Computed values

[r2SCAN ΔSCF on r2SCAN+rVV10 geometries] silanol-terminated SiO2 (α-cristobalite, (101) face) with 4.9 single ≡Si–OH sites per nm², C atom (in C5H14InO; bonded to 3 H and In; one of 2 alike) of reacted InMe2(OiPr) (turned into C5H14InO (with H from the slab, on O)), adsorbed at a surface density of 0.61 × 10¹⁴ per cm² (remark: its lab check passed, but had no case like this; other products may be lower): core-level C 1s binding energy (from the vacuum level of the adsorbate-free surface, calibrated to one measured line) = 289.52 eV